Computed values

ZnTe (space group F-43m) doped with Cl to 1.1×10²¹ cm⁻³ (6.25% substitution of Te), non-SOC calculation, ordered array of charge-neutral dopants, undoped r2SCAN+rVV10 cell parameters by LAK on r²SCAN geometries (remark: the same calculation in HSE06 missed its lab check; the sampled k-points may miss some valleys) -> blue shift of the absorption edge of the undoped host at the same electron concentration in jellium 0.624 eV, optical effective mass of the undoped host with the same number of electrons added in a jellium background 0.290 m_e, unscreened Drude plasma energy with the dopants replaced by jellium at the same free-electron density 2.30 eV
CH3CHI adsorbed on Ru(0001) precovered with 1.9 (EtCp) per nm², 1.59 nm² cell by r²SCAN+rVV10//rev-vdW-DF2 (remark: the same calculation in rev-vdW-DF2 missed its lab check on clean surfaces) -> E$_{form}$ (ref. CH$_{4}$(g), HI(g), H$_{2}$(g)) 2.20 eV
an intermediate of the gas-phase protolysis Pt(MeCp)(CH3)3 + HBr → Pt(MeCp)(CH3)2Br + CH4, singlet, whose only reacting bonds are the old Pt-C and the new H-C by ωB97X-D3(BJ) -> platinum–carbon distance for the bond that the reaction cleaves 2.49 Å, bond order (Mayer) of the Pt–C bond broken on going from reactants to products 0.37, hydrogen–bromine distance for the bond that the reaction cleaves 2.50 Å, bond order (Mayer) of the H–Br bond broken on going from reactants to products 0.13, Pt–Br distance (bond formed in the reaction) 3.59 Å, Mayer bond index of the Pt-Br bond that the reaction creates 0.18
Si-N bond breaking by H2O (aqueous, Si3N4 cluster model Si(NH$_{2}$)$_{2}$(OH)-NHSiH$_{3}$), no explicit water beyond the model, etchant concentration 1 mol·L⁻¹, associative mechanism by PBE0-D3(BJ)/SMD//B3LYP-D4 (remark: this method missed its lab check; probably overstates the barrier, as another protonated group would leave first; ωB97M-V's Si-N barriers are far below those from measured etch rates) -> overall free-energy barrier ΔG‡ (25 °C, largest climb from the reactants or any earlier minimum) 90.8 kJ/mol, log10 k (Eyring, per bond, k in s⁻¹, 25 °C, pure water) -3.1
unsupported 8-cation-layer ZrO$_{2}$ (-101) slab cleaved from the monoclinic P21/c phase, H$_{2}$O uptake: 4 per 35 Å² per face by r²SCAN+rVV10 (remark: not checked against measurements) -> tensile (+) or compressive (−) surface stress along the cell's 5.23 Å axis 0.62 N/m, surface stress component perpendicular to the 5.23 Å axis (positive in tension) -0.02 N/m
sublimation Zn2(C17H32N3)2(Et)2(s) → Zn2(C17H32N3)2(Et)2(g) (C17H32N3 has SMILES CCN(CC)C(=NC1CCCCC1)[N-]C1CCCCC1), molecular crystal, space group P-1 by rev-vdW-DF2 (remark: this method missed its lab check on differences between like compounds) -> ΔE$_{ZPE}$ (gas minus crystal) -4.2 kJ/mol
self-trapped holes (a peroxide at charge +2) in amorphous Ga-Zn oxide (Ga:Zn = 2:1), mean of sites at the valence band edge, Fermi level at the conduction band edge, with respect to the perfect film by HSE06 (remark: a learned potential made the glass; not checked against measurements, and a related check on crystals missed) -> formation energy of the defect in the +2 charge state 4.82 eV
Ga-site vacancy with 3 H atoms added, near the interface of Al$_{2}$O$_{3}$ on (0001) GaN, 0.8 Å deep in GaN, interface 1, Ga-face (0001) GaN/Al$_{2}$O$_{3}$ by HISS (remark: one site in one model; a metastable level in HSE06; the defect moves or rebonds away from this site; includes a wider rearrangement of the stack; the same calculation in HSE06 missed its lab check) -> Fermi level position above the GaN VBM where the stable charge state changes between +3 and +2 1.90 eV
amorphous In-Ga-Zn oxide (In:Ga:Zn = 2:3:1), O atom (bonded to 3 In and 1 Zn; 3.06 Å from the defect) at an O vacancy holding one H (charge -1; as H on metal; the missing O was bonded to 1 In and 2 Ga; nearest metals In at 1.8 Å, Ga at 1.8 Å, Ga at 2.4 Å, Zn at 2.8 Å and In at 2.9 Å) by r2SCAN (remark: such values missed their lab check; a learned potential made the glass; metals trap two of the electrons, and in HSE06 such forms are almost never as stable as charge +1) -> ¹⁷O quadrupole coupling C_Q (eQV_zz/h) -1.55 MHz, η$_{Q}$ 0.75
beta-Ga2O3 (C2/m), In on Ga's site next to Zn on Ga's site, charge -1, on the Ga site with 6 O at 1.94 to 2.07 Å, atom: Zn with 6 O at 1.99 to 2.24 Å, part of the defect by r²SCAN ΔSCF (remark: such values missed their lab check, which had only other elements) -> ΔE$_{B}$(Zn 2p) relative to Zn_Ga (q = -1) 0.03 eV, initial-state component of the Zn 2p XPS chemical shift, referenced to zinc substituting for gallium in the -1 charge state 0.04 eV, final-state relaxation contribution to the Zn 2p BE shift (reference: Zn on the Ga sublattice at charge -1) -0.01 eV
In-Ga-Zn oxide (amorphous, 1:4:1 metal atomic ratio), 16 O atoms (those within 4 Å of the defect) at an O vacancy holding two H (charge 0; as two H on metals; the missing O was bonded to 1 In, 1 Ga and 1 Zn; nearest metals Ga at 1.7 Å, Zn at 2.1 Å, In at 2.3 Å, Ga at 3.3 Å and Ga at 3.7 Å) by r2SCAN (remark: not checked against measurements; a learned potential made the glass) -> initial-state contribution to the mean oxygen 1s binding-energy shift from the same atoms in the absence of the defect 0.09 eV
gaseous BOF2, name: difluorooxoboron by binary-encounter-Bethe (BEB) theory on G0W0 levels//ωB97X-D3(BJ) (remark: not checked against measurements) -> total electron ionization cross section at 200 eV 4.61 Å², total electron ionization cross section at 500 eV 3.06 Å², total electron ionization cross section at 1000 eV 1.95 Å²
rutile GeO$_{2}$ (P4$_{2}$/mnm), Ge-site vacancy complexed with an As-on-Ge substitution, charge -2, spin 1/2, about C1 symmetry, nucleus: O with 2 Ge at 1.77 Å, 2.79 Å from the atom with the most spin by PBEsol on HSE06 geometries (remark: the sign means little, as η is near 1) -> eQV_zz/h at the ¹⁷O nucleus -6.19 MHz
porous OSG (SiCOH) network of composition Si$_{27}$C$_{18}$O$_{45}$H$_{54}$ with three Si atoms for every two methyl groups, reaction Si-O + CH3OH → Si-OCH3 + H-O of one molecule with one Si-O bond, site-averaged over 3 representative bonds by r²SCAN on r²SCAN+rVV10 geometries (remark: barely checked against measurements; the glass is a bond-switching model; probably about 0.2 eV too low, to judge by coupled cluster on molecules) -> E$_{TS}$ (vs. free gas + empty glass) 1.60 eV, E$_{act}$ with respect to the molecule's most favorable state next to the bond 1.82 eV
CrSi2 (P6222), C40 structure, in tension along [10-10], other stresses relaxed by r2SCAN -> minimum eigenvalue of the acoustic tensor at 12.5% tensile strain 35.0 GPa
diamond (C), Nb at a substitutional site, charge 0, spin 1/2, about D2d symmetry, nucleus: C with 4 C at 1.53 to 1.55 Å, 4.39 Å from the atom with the most spin, mean of 8 alike by PBEsol on HSE06 geometries -> isotropic ¹³C hyperfine coupling constant 3.35 MHz, axial component b of the carbon-13 hyperfine tensor (A∥ = a + 2b) 0.24 MHz, Voronoi spin population of the atom 0.001 electrons